crystal & symmetry & case & method & remark & result \\
\hline
amorphous Ga-Zn oxide (Ga:Zn = 1:2) & - & Zn atom (neighbours O at 1.85, 1.90 and 1.95 Å; nearest metal Zn at 2.87 Å; 2.6 Å from the defect) at an O vacancy (charge +2; the missing O was bonded to 2 Ga and 2 Zn; nearest metals Zn at 2.1 Å, Ga at 2.2 Å, Ga at 2.5 Å, Zn at 2.6 Å and Zn at 3.1 Å) & r2SCAN ΔSCF & not checked against measurements; a learned potential made the glass; includes a lasting rearrangement of the glass; without the cell's charged background, about 0.2 eV higher per unit of positive charge & XPS chemical shift ΔE$_b$ of the Zn 2p level relative to its mean in the defect-free film 0.68 eV \\
amorphous In-Ga-Zn-O (In:Ga:Zn = 3:1:1) & - & Zn atom (with a share of the trapped electrons; neighbours O at 2.07, 2.18, 2.26 and 2.38 Å; nearest metal In at 2.68 Å; 5.28 Å from the defect) at interstitial H (charge -1; as a hydroxyl; nearest metals In at 2.3 Å, Zn at 2.3 Å, Zn at 2.6 Å, In at 2.7 Å and In at 2.8 Å) & r2SCAN ΔSCF & not checked against measurements; a learned potential made the glass; it may ionize in a larger cell; metals trap two of the electrons, and in HSE06 such forms are almost never as stable as charge +1; without the cell's charged background, about 0.2 eV higher per unit of positive charge & XPS chemical shift ΔE$_b$ of the Zn 2p level relative to its mean in the defect-free film 0.09 eV \\
amorphous In-Zn-O with In:Zn = 1:2 & - & Zn atom (with a share of the trapped electrons; neighbours O at 2.09, 2.10 and 2.12 Å; nearest metal Zn at 2.61 Å; 1.65 Å from the defect) at an O vacancy holding one H (charge -1; as H on metal; the missing O was bonded to 4 Zn; nearest metals Zn at 1.6 Å, Zn at 1.6 Å, Zn at 1.8 Å, Zn at 2.1 Å and Zn at 3.3 Å) & r2SCAN ΔSCF & not checked against measurements; a learned potential made the glass; it may ionize in a larger cell; metals trap two of the electrons, and in HSE06 such forms are almost never as stable as charge +1; without the cell's charged background, about 0.2 eV higher per unit of positive charge & XPS chemical shift ΔE$_b$ of the Zn 2p level relative to its mean in the defect-free film 0.17 eV \\
amorphous In-Ga-Zn-O (In:Ga:Zn = 1:3:6) & - & Zn atom (with a share of the trapped electrons; neighbours O at 1.94, 1.94 and 2.37 Å; nearest metal Ga at 2.36 Å; 1.82 Å from the defect) at an O vacancy with one H 4.0 Å away (charge -1; as H on metal; the missing O was bonded to 2 Ga and 2 Zn; the metals nearest to the vacant site are Ga at 1.3 Å, Zn at 1.8 Å, Zn at 2.0 Å, Zn at 3.1 Å and Ga at 3.6 Å) & LAK ΔSCF on r2SCAN geometries & not checked against measurements; a learned potential made the glass; metals trap two of the electrons, and in HSE06 such forms are almost never as stable as charge +1; includes a lasting rearrangement of the glass; without the cell's charged background, about 0.2 eV higher per unit of positive charge & XPS chemical shift ΔE$_b$ of the Zn 2p level relative to its mean in the defect-free film 0.32 eV \\
amorphous In-Ga-Zn oxide (In:Ga:Zn = 3:2:1) & - & Zn atom (neighbours O at 1.95, 1.96 and 1.97 Å; H at 1.85 Å; nearest metal Zn at 3.09 Å; 1.85 Å from the defect) at an O vacancy holding one H (charge +1; as H on metal; the missing O was bonded to 1 In, 1 Ga and 2 Zn; nearest metals In at 2.0 Å, Zn at 2.1 Å, Zn at 2.3 Å, Ga at 2.5 Å and In at 3.6 Å) & r2SCAN ΔSCF & not checked against measurements; a learned potential made the glass; includes a lasting rearrangement of the glass; without the cell's charged background, about 0.2 eV higher per unit of positive charge & XPS chemical shift ΔE$_b$ of the Zn 2p level relative to its mean in the defect-free film 0.38 eV \\
amorphous In-Ga-Zn oxide (In:Ga:Zn = 2:1:1) & - & Zn atom (neighbours O at 1.87, 1.87 and 1.99 Å; nearest metal Zn at 2.86 Å; 2.24 Å from the defect) at an O vacancy (charge +2; the missing O was bonded to 1 In, 2 Ga and 1 Zn; nearest metals In at 1.9 Å, Ga at 2.2 Å, Zn at 2.2 Å, Ga at 2.3 Å and Zn at 2.9 Å) & LAK ΔSCF on r2SCAN geometries & not checked against measurements; a learned potential made the glass; without the cell's charged background, about 0.2 eV higher per unit of positive charge & XPS chemical shift ΔE$_b$ of the Zn 2p level relative to its mean in the defect-free film 1.01 eV \\
amorphous In-Ga-Zn oxide (In:Ga:Zn = 2:1:3) & - & Zn atom (neighbours O at 1.99, 2.01 and 2.06 Å; H at 1.56 Å; nearest metal Zn at 3.03 Å; 1.56 Å from the defect) at an O vacancy holding two H (charge 0; as two H on metals; the missing O was bonded to 3 In and 1 Zn; nearest metals In at 2.0 Å, In at 2.1 Å, Zn at 2.5 Å, In at 2.6 Å and Zn at 3.2 Å) & LAK ΔSCF on r2SCAN geometries & not checked against measurements; a learned potential made the glass & XPS chemical shift ΔE$_b$ of the Zn 2p level relative to its mean in the defect-free film -0.20 eV \\
a-HfO$_2$ on a-InGa$_3$Zn$_2$O$_8$ & - & Zn atom (bonded to 4 O at 1.94 to 2.09 Å; 4.7 Å from the defect's centre; 0.5 Å into the amorphous InGa3Zn2O8 from the interface) at an O vacancy with added H (charge +3; 4.2 Å into the amorphous InGa3Zn2O8 from the interface) in a stack & r2SCAN ΔSCF on HSE06 geometries & atoms' shifts narrowly missed their lab check; one small model of the interface; includes a wider rearrangement of the stack; atoms move off their sites; the passivant doesn't stay bonded at the defect & Zn 2p core-level shift relative to the same atom in the defect-free structure 0.26 eV \\
amorphous Ga-Zn-O with Ga:Zn = 1:1 & - & Zn atom (neighbours O at 1.90, 1.91 and 1.94 Å; nearest metal Zn at 2.83 Å), defect-free quenched configuration #5 & LAK ΔSCF on r2SCAN geometries & not checked against measurements; a learned potential made the glass & XPS chemical shift ΔE$_b$ of the Zn 2p level relative to its mean in the defect-free film 0.71 eV \\
α-Al2O3 & R-3c & Cl on O's site next to Zn on Al's site, charge 0, atom: Zn with 5 O at 1.86 to 2.41 Å and 1 Cl at 2.35 Å, part of the defect & HSE06 ΔSCF on r2SCAN geometries & such values missed their lab check, which had only other elements & Zn 2p core-level shift with respect to Zn_Al in the -1 charge state 0.86 eV \\
amorphous In-Ga-Zn-O (In:Ga:Zn = 5:1:3) & - & Zn atom (neighbours O at 1.99, 2.07, 2.21 and 2.22 Å; H at 1.67 Å; nearest metal Zn at 3.06 Å; 1.67 Å from the defect) at an O vacancy holding one H (charge -1; as H on metal; the missing O was bonded to 2 In, 1 Ga and 1 Zn; nearest metals Ga at 1.8 Å, In at 2.1 Å, In at 2.2 Å, Zn at 2.2 Å and In at 3.5 Å) & r2SCAN ΔSCF & not checked against measurements; a learned potential made the glass; it may ionize in a larger cell; metals trap two of the electrons, and in HSE06 such forms are almost never as stable as charge +1; without the cell's charged background, about 0.2 eV higher per unit of positive charge & XPS chemical shift ΔE$_b$ of the Zn 2p level relative to its mean in the defect-free film -0.32 eV \\
amorphous Ga-Zn-O with Ga:Zn = 2:1 & - & Zn atom (with a share of the trapped electrons; neighbours O at 2.06, 2.09 and 2.10 Å; nearest metal Ga at 2.41 Å; 1.31 Å from the defect) at an O vacancy (charge 0; the missing O was bonded to 2 Ga and 1 Zn; nearest metals Zn at 1.3 Å, Ga at 1.6 Å, Ga at 2.8 Å, Ga at 3.2 Å and Ga at 3.5 Å) & HSE06 ΔSCF on r2SCAN geometries & not checked against measurements; a learned potential made the glass; includes a lasting rearrangement of the glass & XPS chemical shift ΔE$_b$ of the Zn 2p level relative to its mean in the defect-free film 0.59 eV \\
amorphous In-Ga-Zn-O (In:Ga:Zn = 1:2:1) & - & Zn atom (with a share of the trapped electrons; neighbours O at 2.02, 2.06 and 2.14 Å; nearest metal In at 2.59 Å; 3.03 Å from the defect) at an O vacancy holding one H (charge -1; as H on metal; the missing O was bonded to 1 In, 1 Ga and 1 Zn; nearest metals Ga at 1.8 Å, Zn at 2.1 Å, In at 2.6 Å, Zn at 3.0 Å and Ga at 3.2 Å) & LAK ΔSCF on r2SCAN geometries & not checked against measurements; a learned potential made the glass; it may ionize in a larger cell; metals trap two of the electrons, and in HSE06 such forms are almost never as stable as charge +1; without the cell's charged background, about 0.2 eV higher per unit of positive charge & XPS chemical shift ΔE$_b$ of the Zn 2p level relative to its mean in the defect-free film -0.38 eV \\
amorphous In-Zn-O with In:Zn = 1:1 & - & Zn atom (neighbours O at 1.88, 1.90 and 1.91 Å; nearest metal Zn at 2.70 Å; 2.88 Å from the defect) at interstitial H (charge +1; as a hydroxyl; nearest metals Zn at 2.5 Å, Zn at 2.5 Å, In at 2.6 Å, Zn at 2.9 Å and Zn at 2.9 Å) & HSE06 ΔSCF on r2SCAN geometries & not checked against measurements; a learned potential made the glass; without the cell's charged background, about 0.2 eV higher per unit of positive charge & XPS chemical shift ΔE$_b$ of the Zn 2p level relative to its mean in the defect-free film 0.85 eV \\
amorphous In-Zn-O with In:Zn = 1:5 & - & Zn atom (with a share of the trapped electrons; neighbours O at 1.90, 2.10 and 2.14 Å; nearest metal Zn at 2.44 Å; 2.01 Å from the defect) at an O vacancy (charge 0; the missing O was bonded to 1 In and 3 Zn; nearest metals Zn at 1.5 Å, Zn at 2.0 Å, Zn at 2.4 Å, In at 2.5 Å and Zn at 3.1 Å) & r2SCAN ΔSCF & not checked against measurements; a learned potential made the glass & XPS chemical shift ΔE$_b$ of the Zn 2p level relative to its mean in the defect-free film -0.03 eV \\
amorphous Al2O3 on amorphous In3GaZn2O8 & - & Zn atom (bonded to 4 O at 1.92 to 2.26 Å; 2.6 Å from the defect's centre; 0.9 Å into the amorphous In3GaZn2O8 from the interface) at an O vacancy (charge +2; 0.4 Å into the amorphous Al2O3 from the interface) in a stack & r2SCAN ΔSCF on HSE06 geometries & atoms' shifts narrowly missed their lab check; one small model of the interface; includes a wider rearrangement of the stack & zinc 2p binding energy minus its average over the interior of the amorphous In$_3$GaZn$_2$O$_8$ lacking the defect 0.99 eV \\